First-principles data

With r²SCAN ΔSCF on r²SCAN+rVV10 geometries, we obtain for a C atom (bonded to H, 2 C and Ru, and to Cu of the surface) of intact adsorbed Ru(EtCp)2 on clean (100) surface of copper (coverage 0.99 × 10¹⁴ cm⁻²) (remark: its lab check passed, but had no case like this; partly dissociated, with a bond stretched by over 18%) a core-level C 1s binding energy (from the Fermi level, calibrated to one measured line) of 284.38 eV. Calculations on InSb:Mg (F-43m, N_Mg = 4.5×10²⁰ cm⁻³, 3.12% of In sites) (neutral dopants in a periodic supercell, lattice constants fixed at the undoped r2SCAN+rVV10 values, without SOC) with HSE06 on r²SCAN geometries (remark: not checked against measurements) yield a shift of the valence band edge on doping (aligned at the host's cores) of 0.044 eV, a spectral weight kept by the valence band edge of 99 %, a share of the valence band edge on Mg of 0.2 %, a shift of the conduction band edge on doping (aligned at the host's cores) of 0.090 eV, a spectral weight kept by the conduction band edge of 96 % and a share of the conduction band edge on Mg of 0.3 %.